Simulation summary

## zinc-blende AlAs (F-43m), Si_Al–H_i center, charge 0, atom: As with 1 Si at 2.39 Å and 3 Al at 2.47 Å, 2.4 Å from the defect
HSE06 ΔSCF on r2SCAN geometries results
remark: such values missed their lab check; one k-point can split like atoms by about 0.3 eV
As 3d core-level binding energy shift from the defect-free crystal: 0.25 eV

## ZB GaAs, Cu_Ga–Se_As center, charge -1, atom: As with 1 Cu at 2.35 Å and 3 Ga at 2.42 to 2.43 Å, 2.4 Å from the defect
r2SCAN ΔSCF results
remark: such values missed their lab check; one k-point can split like atoms by about 0.3 eV
As 3d core-level binding energy shift from the defect-free crystal: -0.69 eV
initial-state contribution to the As 3d core-level shift relative to the perfect crystal: -0.71 eV
final-state relaxation contribution to the As 3d BE shift from the perfect-lattice value: 0.02 eV